First-principles data

With ωB97M-V without VV10//ωB97X-D3(BJ), we obtain for gaseous Rh(hfac)(CO) (name: carbonyl(hexafluoroacetylacetonato)rhodium) (remark: not checked against measurements) a mean static electronic polarizability volume α′ of 18.4 Å³.